Computed values

When L21 TiPd2Sn is calculated with BEEF-vdW, the computed band-gap energy is 0.00 eV.